First-principles data

- a (001) superlattice of anatase TiO2 and SiO2, 1 and 1 cation planes in turn, stress-free, space group I-4m2, the ideal anatase cell's axes a ≤ b, single domain at 0 K and fixed strain: GGA-PBEsol (remark: the same calculation in r2SCAN+rVV10 missed its lab check) out-of-plane dielectric constant between fields of ±1 MV/cm 11.9, induced dipole moment per unit volume perpendicular to the layers at 1 MV/cm 0.97 μC/cm2, W_st (1 MV/cm, E ⊥ layers) 0.48 J/cm³
- amorphous Ga-Zn-O with Ga:Zn = 1:2, Ga atom (with a share of the trapped electrons; neighbours O at 1.89, 1.91 and 1.96 Å; nearest metal Zn at 2.38 Å; 5.68 Å from the defect) at interstitial H (charge -1; as a hydroxyl; nearest metals Zn at 2.4 Å, Ga at 2.5 Å, Zn at 2.5 Å, Zn at 2.5 Å and Ga at 3.0 Å): r²SCAN ΔSCF (remark: not checked against measurements; a learned potential made the glass; metals trap two of the electrons, and in HSE06 such forms are almost never as stable as charge +1; without the cell's charged background, about 0.2 eV higher per unit of positive charge) Ga 2p chemical shift in binding energy, referenced to the average of all Ga sites in the defect-free film -0.98 eV